{"compound": "Rb2Mg2PSb", "space_group": "P4mm, No. 99", "method": "GW (G0W0 from HSE06)", "theoretical smallest direct gap [eV]": 2.378}
{"compound": "LaRhP", "space_group": "I4_1md, No. 109", "method": "BEEF-vdW", "density of states within about 0.2 eV of the Fermi level [states/eV per atom]": 0.546}